| formula | case | theory | remark | dissociation energy at 0 K [eV] |
|---|---|---|---|---|
| gas-phase dissociation GeCl2(OMe2)⁻ (in loosely held pieces) → GeCl(OMe2) + Cl⁻ | - | ωB97M-V//ωB97X-D3(BJ) | not checked against measurements | 1.59 |
| gas-phase reaction Ga(O)H⁻ → GaH⁻ + O | - | ωB97M-V//ωB97X-D3(BJ) | not checked against measurements | 4.85 |
| gas-phase dissociation Fe(CO)3(SMe2)⁻ → Fe(CO)2(SMe2)⁻ + CO | - | ωB97M-V//ωB97X-D3(BJ) | not checked against measurements; spin-contaminated | 1.82 |
| the gas-phase dissociation SnCl2(thf)⁺ → SnCl(thf) + Cl⁺ | thf: tetrahydrofuran | ωB97M-V//ωB97X-D3(BJ) | not checked against measurements | 8.59 |
| the gas-phase dissociation SnH2Me2⁺ → SnH2Me + CH3⁺ | - | ωB97M-V//ωB97X-D3(BJ) | not checked against measurements | 3.54 |
| the gas-phase dissociation TiCl3(OEt)⁻ → TiCl2(OEt)⁻ + Cl | - | ωB97M-V//ωB97X-D3(BJ) | not checked against measurements | 4.83 |
| the gas-phase dissociation HfBr3⁻ → HfBr2⁻ + Br | - | ωB97M-V//ωB97X-D3(BJ) | not checked against measurements | 4.31 |
| gas-phase reaction CFCl2Br⁻ → CCl2Br⁻ + F | - | ωB97M-V//ωB97X-D3(BJ) | not checked against measurements | 3.63 |
| gas-phase dissociation n-Si4H10⁻ → SiH3SiHSiH2SiH3 + H⁻ | parent molecule: tetrasilane | ωB97M-V//ωB97X-D3(BJ) | not checked against measurements | 3.02 |
| gas-phase cleavage of Ru(OH)4⁺ into Ru(OH)3 and OH with charge retention on OH | - | ωB97M-V//ωB97X-D3(BJ) | not checked against measurements | 6.94 |
| gas-phase dissociation ZnMe(StBu)⁻ → Zn(StBu) + CH3⁻ | - | ωB97M-V//ωB97X-D3(BJ) | not checked against measurements | 3.10 |
| the gas-phase dissociation SbH2F⁻ → SbHF + H⁻ | - | ωB97M-V//ωB97X-D3(BJ) | not checked against measurements | 2.33 |
| dissociation of gas-phase TaFCl4⁺ into TaCl4⁺ and F | - | ωB97M-V//ωB97X-D3(BJ) | not checked against measurements | 2.04 |
| the gas-phase dissociation PtOBr2⁺ → PtOBr + Br⁺ | - | ωB97M-V//ωB97X-D3(BJ) | not checked against measurements; includes a large, rough spin-orbit shift; a ground state's spin is unsure; spin-contaminated | 3.71 |
| the gas-phase dissociation SiF(NMe2)3⁺ → Si(NMe2)3 + F⁺ | - | ωB97M-V//ωB97X-D3(BJ) | not checked against measurements | 16.90 |
| gas-phase release of a singly charged fluorine cation from RhF4⁺ to form RhF3 | - | ωB97M-V//ωB97X-D3(BJ) | not checked against measurements; a ground state's spin is unsure | 7.60 |